First-principles data

orthorhombic bismuth chloride BiCl3 (Pnma); DFT-HSE06; calculated least direct gap 4.53 eV
monoclinic LiBH4 (Cc); DFT-r2SCAN; calculated least direct gap 7.67 eV